Simulation summary

We ran DFT-r2SCAN on intermetallic Zr3Ag4Zn2 [Cccm] and found that its interband ε_2 at 3 eV is 9.3 and its interband ε_2 at 5 eV is 8.2.

We ran DFT-r2SCAN on Y3Mg2RuIr2Zn [Amm2] and found that its interband ε_2 at 3 eV is 14 and its interband ε_2 at 5 eV is 6.1.

When intermetallic SrPd2Zn9 [I41/amd] is calculated with DFT-r2SCAN, the interband ε_2 at 0.5 eV is 164, the interband ε_2 at 0.75 eV is 78, the interband ε_2 at 1 eV is 42, the interband ε_2 at 1.25 eV is 29, the interband ε_2 at 1.5 eV is 23 and the interband ε_2 at 2 eV is 17.

We ran DFT-r2SCAN on Y12Ni6P [Im-3] and found that its interband ε_2 at 3 eV is 14 and its interband ε_2 at 5 eV is 5.3.